Crystal  Symmetry  Method  Result
GeTiO4  P-3m1  SevenNet-0 (machine-learned potential)  atomic volume 23 Å³ per atom
SrPbZr2S6  Pmm2  DFT (PBEsol)  formation energy -1.4 eV per atom